Calculated properties

Compound & System & Method & Remark & Result \\
\hline
CH3NCH2* → CH2NCH2* + H* on the Si-terminated tetragonal WSi2(112) surface & - & r²SCAN+rVV10//rev-vdW-DF2 & the same calculation in rev-vdW-DF2 missed its lab check & TS energy vs. gas-phase reactant -1.20 eV \\
decomposition of adsorbed Mo(C6H6)2 to adsorbed Mo(C6H6) and adsorbed C6H6 on Mo(110) with 11.4 preadsorbed H atoms per nm² & 1.75 nm² of surface per periodic cell & optB88-vdW//rev-vdW-DF2 & the same calculation in rev-vdW-DF2 missed its lab check on clean surfaces' barriers; any barrier to entering the layer is left out; DFT didn't follow the whole path & TS energy vs. gas-phase reactant -0.46 eV \\
reaction Rh(C2H4)2(Cp)* → Rh(C2H4)(Cp)* + C2H4* on Rh(111) precovered with 10.2 O per nm² & 1.57 nm² of surface per periodic cell & optB88-vdW//rev-vdW-DF2 & the same calculation in rev-vdW-DF2 missed its lab check on clean surfaces' barriers; any barrier to entering the layer is left out & TS energy vs. gas-phase reactant -1.06 eV \\
O2* → 2 O* on the Si-terminated (112) surface of tetragonal MoSi2 with 12.1 preadsorbed O atoms per nm² & 1.24 nm² of surface per periodic cell & rev-vdW-DF2 & this method missed its lab check on clean surfaces' barriers; the layer has a lower arrangement that the search missed; the surface itself rearranges; the layer rearranges into a higher form than its reference, and a lower one may exist; may include a further rebuilding of the surface; the path may rise further; any barrier to entering the layer is left out; only an estimate, as no saddle converged & TS energy vs. gas-phase reactant -2.13 eV \\
CO* → C* + O* on CO-precovered Ru(10-15) (8.9 CO/nm²) & 1.35 nm² of surface per periodic cell & optB88-vdW//rev-vdW-DF2 & the same calculation in rev-vdW-DF2 missed its lab check on clean surfaces' barriers; the layer rearranges into a higher form than its reference, and a lower one may exist; the search may have missed a lower arrangement of the layer; any barrier to entering the layer is left out & TS energy vs. gas-phase reactant -0.38 eV \\
the reaction Al(CH3)2(Cp)* → Al(CH3)2* + (Cp)* on Al-terminated Al3Ti(110) & - & RPBE//rev-vdW-DF2 & a reactant or product has no intact minimum & TS energy vs. gas-phase reactant 0.63 eV \\
surface reaction AlH(CH3)Cl_ads → AlHCl_ads + CH3_ads at the Al/Ir-terminated (110) surface of IrAl & - & RPBE//rev-vdW-DF2 & - & TS energy vs. gas-phase reactant -1.41 eV \\
SiCl2I2* decomposition to SiCl2I* + I* on the Si termination of C49-TiSi2(021) in the a < c < b cell setting & - & RPBE//rev-vdW-DF2 & - & TS energy vs. gas-phase reactant 0.43 eV \\
AlF2I* dissociation to AlFI* + F* on the NiAl(110) surface exposing both Al and Ni & - & r²SCAN+rVV10//rev-vdW-DF2 & the same calculation in rev-vdW-DF2 missed its lab check; the top lies below the separated reactants or products & TS energy vs. gas-phase reactant -1.52 eV \\
the reaction SiCl3OC(CH3)(CHC(CH3)(O))* → SiCl2OC(CH3)(CHC(CH3)(O))* + Cl* on Si-terminated NiSi2(111) & - & optB88-vdW//rev-vdW-DF2 & the same calculation in rev-vdW-DF2 missed its lab check & TS energy vs. gas-phase reactant -0.88 eV \\
the reaction Al(CH3)3* → Al(CH3)2* + CH3* on Al-terminated θ-CuAl2(001) precovered with 1.6 hfac per nm² & 1.83 nm² cell, hfac: hexafluoroacetylacetonate & r²SCAN+rVV10//rev-vdW-DF2 & the same calculation in rev-vdW-DF2 missed its lab check on clean surfaces' barriers; the barrier may be far too high, as the path may not begin at the reactant's lowest pose; the surface itself rearranges; the layer rearranges into a higher form than its reference, and a lower one may exist & TS energy vs. gas-phase reactant -0.93 eV \\
reaction Ir(EtCp)(cod)* → Ir(cyclo[C(CHCH3)CHCHCHCH])(cod)* + H* on Ir(111) precovered with 5.0 O per nm² & 1.61 nm² cell, cod: 1,5-cyclooctadiene & r²SCAN+rVV10//rev-vdW-DF2 & the same calculation in rev-vdW-DF2 missed its lab check on clean surfaces' barriers; any barrier to entering the layer is left out & TS energy vs. gas-phase reactant -1.01 eV \\
the reaction SiH3N(CH3)2* → SiH2N(CH3)2* + H* on Co/Si-terminated CoSi(100) precovered with 1.3 iPr-amd per nm² & 1.56 nm² cell, iPr-amd: N,N'-diisopropylacetamidinate & r²SCAN+rVV10//rev-vdW-DF2 & the same calculation in rev-vdW-DF2 missed its lab check on clean surfaces' barriers; the slab's lower magnetic state isn't used & TS energy vs. gas-phase reactant -1.36 eV \\
reaction HCl* → Cl* + H* on Si-terminated CoSi2(111) precovered with 8.1 Cl per nm² & 1.12 nm² of surface per periodic cell & r²SCAN+rVV10//rev-vdW-DF2 & the same calculation in rev-vdW-DF2 missed its lab check on clean surfaces' barriers; the barrier may be too high, as the path starts above the reactants' lowest state; the surface itself rearranges & TS energy vs. gas-phase reactant 1.67 eV; coverage-induced shift of the transition-state energy from its clean-surface value, both relative to the gas phase 1.68 eV \\
surface reaction AlH2I* → AlH2* + I* on the Al-terminated γ-TiAl(110) surface & - & RPBE//rev-vdW-DF2 & - & TS energy vs. gas-phase reactant -1.29 eV \\
the reaction CH3C(CH2)CH3* → CH3C(CH2)CH2* + H* on Al-terminated RuAl(100) precovered with 1.9 tmm per nm² & 1.07 nm² cell, tmm: trimethylenemethane & r²SCAN+rVV10//rev-vdW-DF2 & the same calculation in rev-vdW-DF2 missed its lab check on clean surfaces' barriers; any barrier to entering the layer is left out & TS energy vs. gas-phase reactant 0.49 eV \\
reaction RhCl3* → RhCl2* + Cl* on Si-terminated MnP-type RhSi(011) (axes b < a < c) precovered with 3.8 N(CH3)2 per nm² & 1.58 nm² of surface per periodic cell & optB88-vdW//rev-vdW-DF2 & the same calculation in rev-vdW-DF2 missed its lab check on clean surfaces' barriers; the layer rearranges into a higher form than its reference, and a lower one may exist & TS energy vs. gas-phase reactant -4.32 eV; coverage-induced shift of the transition-state energy from its clean-surface value, both relative to the gas phase 0.13 eV \\